DFT results

compound, space group, theory, result, experiment
AlGeSe, R-3m, optB86b-vdW, atomic volume 25 Å3/atom, -
LiTa2Se4, P-3m1, anisotropic Eliashberg theory in PBEsol, superconducting transition temperature from anisotropic Eliashberg theory 2.9 K, -
AuGaS3, Pmma, "a calculation of effective masses (r²SCAN on HSE06+D3's structure, without spin-orbit coupling)", mh* along the lightest direction 0.51 mₑ; hole effective mass in the heaviest direction 4.87 mₑ; splitting between the top two valence bands at the VBM 0.60 eV; minimum CB to CB+1 separation ΔE_min around the CBM 0.69 eV; smallest energy separation to the next band among states near the valence band maximum 0.51 eV; splitting between the spin-up and spin-down conduction band minima 0.00 eV, -
CsBOS, R3m, r²SCAN+rVV10, lowest optical phonon frequency at Γ 32 cm-1; max. Gamma-point phonon frequency (incl. LO/TO splitting) 1284 cm-1, -
SrCdGeSe4, Ama2, r²SCAN+rVV10, ΔEf -1.1 eV/atom, -
CaZnP2, P4/mmm, r²SCAN, ΔEf -0.2 eV/atom, -
KB5C, Pnma, G₀W₀@r²SCAN, calculated smallest vertical QP gap minus fundamental QP gap (G₀W₀ without e–h interaction) 0.00 eV, -
O2-type LiCoO2, -, r²SCAN+U, theoretical density 5.06 g/cc; decomposition energy ΔEd (compound minus competing phases) 22 meV/atom, "LiCoO2 (α-NaFeO2 type, R-3m): density 5.1 g/cm³ (theoretical (X-ray) density)"
SrHgGeSe4, Ama2, r²SCAN+rVV10, electron effective mass 0.48 mₑ, -
DyPtGe, Pnma, r²SCAN, ΔEf -1.2 eV/atom, -
Mg2ScSbO6, R3, r²SCAN, theoretical density 4.68 g/cc; decomposition energy ΔEd (compound minus competing phases) 16 meV/atom; energy of cohesion 5.44 eV/atom, -
MgMnSeS, Pmm2, r²SCAN, atomic volume 24 Å3/atom, -
AgScCr2O8·2H2O, P-1, the Bethe-Salpeter equation (on r²SCAN's bands), total oscillator strength f_tot of the first bright exciton 0.12 per nm³; singlet–triplet exchange splitting of the lowest exciton 148.4 meV; polarization-maximized oscillator strength of the lowest bright excitonic transition 0.4 per nm³; S1 exciton binding energy (BSE) 1.049 eV; energy of the first bright exciton relative to the lowest singlet 87 meV, -
SrHf3P4, R-3m, r²SCAN, atomic volume 20 Å3/atom, -
Li4CaBi2, R-3m, r²SCAN, total magnetic moment per atom 0.0 Bohr magnetons per atom, -
SrAg2O2, I41/amd, r²SCAN, ΔEf -1.3 eV/atom, -